At the r²SCAN+rVV10 level, orthorhombic MgLi<sub>3</sub> (Pmm2, No. 25) shows a calculated band gap of 0.00 eV.
At the r2SCAN meta-GGA level, tetragonal Al<sub>24</sub>AgTi<sub>7</sub> (P4/mmm, No. 123) shows a calculated band gap of 0.00 eV.
At the HSE06 hybrid DFT level, Y6MoO12 (R-3) shows a calculated band gap of 3.62 eV.
At the HSE06 hybrid DFT level, monoclinic Ca<sub>5</sub>Ge<sub>3</sub>O<sub>11</sub> (C2/m, No. 12) shows a calculated band gap of 5.19 eV.